{"formula": "Al2NiRu(110) slab", "sg": "P4/mmm", "case": "4.2 Å thick layer", "xc": "PBEsol", "γ_surf [J/m^2]": 2.3}